First-principles data

SiC (P63mc), Si-site Cu at an a-type TED, 4H crystal, dislocation running along [0001], b = 1/3⟨11-20⟩, plane of glide (1-100), energetically preferred core of those found, line coverage of one defect per 10.1 Å | HSE06 on r2SCAN geometries (remark: the same calculation in r2SCAN missed its lab check in Si; may not be converged with the cell's size; a better reconstructed core would probably bind less) | segregation energy to the dislocation with EF at VBM + 0.97 eV, sign chosen so that positive means attraction 2.97 eV | segregation energy to the dislocation with EF at VBM + 1.89 eV, sign chosen so that positive means attraction 3.02 eV
Si (Fd-3m), Zr interstitial at the perfect screw (0°) dislocation, Burgers vector 1/2⟨110⟩, line along ⟨110⟩, core structure: glide set, reconstructed with a double period, one defect per 15.4 Å of line | HSE06 on r2SCAN geometries (remark: the same calculation in r2SCAN missed its lab check) | segregation energy to the dislocation with EF at VBM + 0.22 eV, sign chosen so that positive means attraction 1.47 eV | segregation energy to the dislocation with EF at VBM + 0.95 eV, sign chosen so that positive means attraction 1.99 eV